Calculated properties

Within r2SCAN+U, orthorhombic RbInCrF4 (#66) is found to have a net magnetic moment of 0.00 μB/atom.
elpasolite Cs2KInF6 was studied in PBE, where its net magnetic moment equals 0.00 μB/atom.
Within PBE, monoclinic aluminium tantalate (#5) is found to have a net magnetic moment of 0.00 μB/atom.
Within PBE, orthorhombic ThRu2B2 (#70) is found to have a net magnetic moment of 0.00 μB/atom.
tetragonal TiTa8Te (#129) was studied in r2SCAN+rVV10, where its net magnetic moment equals 0.00 μB/atom.
Within HSEsol, Li2CaSiO4 (I-42m) is found to have a net magnetic moment of 0.00 μB/atom.
Within r2SCAN, monoclinic CsBH4S4 (#9) is found to have a net magnetic moment of 0.00 μB/atom.
Within r2SCAN+rVV10, tetragonal Sc2RhAgBi2 (#115) is found to have a net magnetic moment of 0.00 μB/atom.
Within r2SCAN+D4, rhombohedral BiAlO3 (#161) is found to have a net magnetic moment of 0.00 μB/atom.
monoclinic LiGaSi2N4 (#9) was studied in HSE06, where its net magnetic moment equals 0.00 μB/atom.
Within r2SCAN+rVV10, BaGa2SnSe6 (P1) is found to have a net magnetic moment of 0.00 μB/atom.
orthorhombic Ca2CdSnS4 (#25) was studied in r2SCAN, where its net magnetic moment equals 0.00 μB/atom.
rhombohedral Mn4H9 (#166) was studied in r2SCAN, where its net magnetic moment equals 0.00 μB/atom.
orthorhombic CsZnAuSe2 (#67) was studied in r2SCAN+rVV10, where its net magnetic moment equals 0.00 μB/atom.
hexagonal Sr5Fe6O18 (#187) was studied in r2SCAN, where its net magnetic moment equals 0.00 μB/atom.
hexagonal dihafnium selenide (#194) was studied in r2SCAN, where its net magnetic moment equals 0.00 μB/atom.
trigonal LiBe4PSe3 (#156) was studied in r2SCAN, where its net magnetic moment equals 0.00 μB/atom.
Mn3Fe2Ti3O12 (P1) was studied in r2SCAN+U, where its net magnetic moment equals 0.00 μB/atom.
orthorhombic Ti3Ge (#63) was studied in r2SCAN (remark: the magnetic order is undecided), where its net magnetic moment equals 0.00 μB/atom.
Within PBE0, Rb2MgHgF6 (Fm-3m) is found to have a net magnetic moment of 0.00 μB/atom.
tetragonal KBaZn2Sb4 (#99) was studied in r2SCAN+rVV10, where its net magnetic moment equals 0.00 μB/atom.
Within HSEsol, monoclinic cadmium aluminum selenide (#7) is found to have a net magnetic moment of 0.00 μB/atom.
Within r2SCAN, Hf2Ir2PbBi (P-4m2) is found to have a net magnetic moment of 0.00 μB/atom.
rhombohedral vanadium ferrite (#160) was studied in r2SCAN+U, where its net magnetic moment equals 0.71 μB/atom. Experimentally, Fe2VO4 (spinel, Fd-3m) has a saturation moment per atom of 0.109 μB (4.2 K).